| formula | case | method | remark | binding energy per adsorbed HCl relative to the pristine film (negative for favorable binding) [eV] |
|---|---|---|---|---|
| antipolar o-ZrO₂ (100) film (Pbca, freestanding, 6 cation layers thick) | Miller indices referred to a 10.1 × 5.3 × 5.1 Å cell, 1 HCl adsorbed per 27 Å² surface cell on each side | LDA on r²SCAN+rVV10 geometries | not checked against measurements; the bare film is only metastable | -2.295 |